{"compound": "amorphous SiO2 with 4.1 OH per nm²", "system": "reaction O-H* + HfCp(NMe2)3 → O-Hf(C5H5)(NMe2)2* + HNMe2 (HfCp(NMe2)3 = (cyclopentadienyl)tris(dimethylamido)hafnium) at a full inhibitor layer of methanesulfonic acid (bound by MeSO3H + OH* → CH3SO3* + H2O; 3.4 per nm²), 1.45 nm² cell, gas at 10 Pa", "method": "transition-state theory on ωB97M-V//r2SCAN+rVV10", "remark": "not checked against measurements; from a constrained structure, not a true saddle; one patch of a glass that a learned potential made; the slab has a lower form; with estimated vibrations", "log10 of the forward rate constant from the adsorbed state (s⁻¹) at 250 °C": -8.5}
{"compound": "clean (110) surface of tungsten", "system": "reaction Mo(NMe2)4 → Mo(NMe2)3* + NMe2* (Mo(NMe2)4 = tetrakis(dimethylamido)molybdenum) at a full inhibitor layer of (dimethylamino)trimethylsilane (bound by SiMe3(NMe2) → SiC5H14N* + ½ H2; 2.0 per nm²), 1.48 nm² surface unit cell, gas-phase pressure of 10 Pa", "method": "transition-state theory on optB88-vdW//r2SCAN+rVV10", "remark": "not checked against measurements; the inhibitors move aside, over an unknown barrier; with estimated vibrations", "log10 of the forward rate constant from the adsorbed state (s⁻¹) at 250 °C": -14.3}
{"compound": "non-crystalline HfO2 with 6.7 surface OH groups per square nanometer", "system": "reaction O-H* + HfCp(NMe2)3 → O-Hf(C5H5)(NMe2)2* + HNMe2 (HfCp(NMe2)3 = (cyclopentadienyl)tris(dimethylamido)hafnium) at a full inhibitor layer of isopropanol (bound by iPrOH + OH* → C3H7O* + H2O; 5.0 per nm²), less one molecule per cell,, 1.19 nm² surface unit cell, gas-phase pressure of 10 Pa", "method": "transition-state theory on rev-vdW-DF2//r2SCAN+rVV10", "remark": "not checked against measurements; from a constrained structure, not a true saddle; one patch of a glass that a learned potential made; with estimated vibrations", "log10 of the forward rate constant from the adsorbed state (s⁻¹) at 250 °C": -34.0}
{"compound": "amorphous Si3N4 surface with 4.3 NH2 nm⁻² and 4.3 NH nm⁻²", "system": "reaction Mo(CO)6 → MoC6O6(NH2)* (in which the surface's Si-N bond parts, with what it took from the surface in brackets) at a full inhibitor layer of butanoic acid (bound by nPrCOOH + NH2* → C4H7O2* + NH3; 4.3 per nm²), less one molecule per cell,, 1.16 nm² surface unit cell, gas-phase pressure of 10 Pa", "method": "transition-state theory on ωB97M-V//r2SCAN+rVV10", "remark": "not checked against measurements; its edge-sharing tetrahedra may be unusually reactive; one patch of a glass that a learned potential made; the slab has a lower form; with estimated vibrations", "log10 of the forward rate constant from the adsorbed state (s⁻¹) at 250 °C": -6.3}
{"compound": "clean (0001) surface of ruthenium", "system": "reaction [C2H5S]* + HfCp(NMe2)3 → NMe2* + [C2H5S]Hf(C5H5)(NMe2)2 (HfCp(NMe2)3 = (cyclopentadienyl)tris(dimethylamido)hafnium) at a full inhibitor layer of ethanethiol (bound by EtSH → C2H5S* + ½ H2; 6.3 per nm²), less one molecule per cell,, 1.57 nm² surface unit cell, gas-phase pressure of 10 Pa", "method": "transition-state theory on rev-vdW-DF2//r2SCAN+rVV10", "remark": "not checked against measurements; from a constrained structure, not a true saddle; with estimated vibrations", "log10 of the forward rate constant from the adsorbed state (s⁻¹) at 250 °C": -34.6}
{"compound": "non-crystalline Al2O3 with 7.2 surface OH groups per square nanometer", "system": "reaction [C6H4N3]* + MoO2Cl2 → Cl* + [C6H4N3]MoO2Cl at a full inhibitor layer of benzotriazole (bound by benzotriazole + OH* → C6H4N3* + H2O; 3.6 per nm²), less one molecule per cell,, 1.11 nm² surface unit cell, gas-phase pressure of 10 Pa", "method": "transition-state theory on HSE06-D3(BJ)//r2SCAN+rVV10", "remark": "not checked against measurements; from a constrained structure, not a true saddle; one patch of a glass that a learned potential made; the slab has a lower form; with estimated vibrations", "log10 of the forward rate constant from the adsorbed state (s⁻¹) at 400 °C": -1.5}
{"compound": "clean (110) surface of molybdenum", "system": "reaction Hf(NMe2)4 → Hf(NMe2)3* + NMe2* (Hf(NMe2)4 = tetrakis(dimethylamido)hafnium) at a full inhibitor layer of trimethoxy(propyl)silane (bound by Si(nPr)(OMe)3 → SiC5H13O2* + CH2O* + ½ H2; 2.0 per nm²), 1.54 nm² surface unit cell, gas-phase pressure of 10 Pa", "method": "transition-state theory on rev-vdW-DF2//r2SCAN+rVV10", "remark": "not checked against measurements; an unconfirmed saddle; the inhibitors move aside, over an unknown barrier; with estimated vibrations", "log10 of the forward rate constant from the adsorbed state (s⁻¹) at 250 °C": -6.5}
{"compound": "clean TiN(100) surface", "system": "reaction Ru(dmbd)(CO)3 → Ru(CO)3* + dmbd* (Ru(dmbd)(CO)3 = tricarbonyl(2,3-dimethylbutadiene)ruthenium) at a full inhibitor layer of aniline (bound by aniline → C6H6N* + ½ H2; 4.5 per nm²), 1.78 nm² surface unit cell, gas-phase pressure of 10 Pa", "method": "transition-state theory on rev-vdW-DF2//r2SCAN+rVV10", "remark": "not checked against measurements; from a constrained structure, not a true saddle; its electronic state is in doubt; the inhibitors move aside, over an unknown barrier; with estimated vibrations", "log10 of the forward rate constant from the adsorbed state (s⁻¹) at 250 °C": -48.1}